Computed values

Na2Ru2O7 [Ima2] by r²SCAN -> largest site-resolved magnetic moment 1.00 μ_B, magnetization 0.00 T, abs(P(EF)) 0.00 %
CuZn10InS12 [P31m] by r2SCANh -> mean atomic volume 20 Å3/atom
Sc3BiAs [Pnma] by r²SCAN -> weighted surface energy of the Wulff shape 0.95 J/m2, surface area fraction of the dominant form on the equilibrium crystal shape 25 %, Wulff shape flatness 1.03, elongation of the equilibrium morphology 1.07, ECS sphericity 0.95, formation energy of a 5 nm nanoparticle -0.851 eV atom⁻¹
MgIn2SiP4(100) slab [Pc] by r2SCAN+rVV10 (remark: may be polar) -> surface energy 0.9 J/m2
Ti2BN [P63/mmc] by RPA on RPBE's orbitals, for r2SCAN's lowest face -> surface formation energy calculated within the random-phase approximation (RPA) 2.70 J/m2
Li4Sn [I4/m] by r2SCAN+rVV10 -> magnetization M 0.0 μB/atom
InTa4Se8 [R3m] by HSE06 -> calculated direct gap Eg^dir 0.87 eV
K4CuCl5 [C2/m] by r2SCANh -> mean atomic volume 31 Å3/atom